Compound; Symmetry; Method; E_f [eV atom⁻¹]
TiSi3C4; Cm; r2SCAN+D3(BJ)-ATM; -0.26